Simulation summary

Within r²SCAN+rVV10, the etch step (*Si)3SiF + H(g) → (*Si)2SiHF + *Si• (H• breaking the Si-Si back bond) on Si(111) with one F on each top Si atom (simulation cell with a 1.15 nm² cross-section parallel to the surface) (remark: its electronic state is in doubt) is found to have a ΔE_ZPE for the reaction, from isolated reactants to product of 0.20 eV.
The etch step F2(g) → 2 F (together on its neighbour Si), with the surface's Ge-Si and Si-H parted (the first reaction of F2 near the Ge-Si dimer bond of (*Si)2(*SiH)GeH) on Si0.5Ge0.5(100)-(2×1) with its dimer atoms each bearing one H (initial bond lengths at one Ge site: Ge–H 1.54 Å, Ge–Si 2.40, 2.41, 2.44 Å, cell area 1.22 nm²) was studied in r²SCAN+rVV10 (remark: one random arrangement of the alloy; other bonds change too), where its ΔE_ZPE for the reaction, from isolated reactants to product equals 0.06 eV.
Within r²SCAN+rVV10, the etch step (*N)2(*NH)Si(NH2) + HF(g) → (*N)2SiF(NH2)···*NH2 (HF adding across the Si-N back bond (to *NH)) on non-crystalline Si3N4 with surface concentrations [NH2] = 4.3 nm⁻² and [NH] = 4.3 nm⁻² (at the Si that starts bonded to N at 1.71, N at 1.71, N at 1.81 and N at 1.85 Å, 1.16 nm² cell) (remark: its edge-sharing tetrahedra may be unusually reactive; one patch of a glass that a learned potential made; one site of one small amorphous model; other bonds change too; the surface is metastable, as it has a lower form) is found to have a ΔZPE_rxn (separated reactants → product) of 0.14 eV.